DFT results

According to DFT (PBEsol), the band of the O-H stretch of OH bonded to Ga (2 modes per cell) at the reacting site before the step Ga-O-H* + HfCl4 → Ga-O-HfCl3* + HCl (earlier: GaMe3 binds at O-H and loses Me as CH4, then H2O replaces the grafted group's Me with OH, releasing CH4 (twice)) on hydroxylated (101) face of α-cristobalite SiO2 with 4.9 OH nm⁻² present as single silanols (computational cell 1.6 nm² in area) (remark: another conformer than in r2SCAN+rVV10) has a mean length of the stretching bonds of 0.971 Å.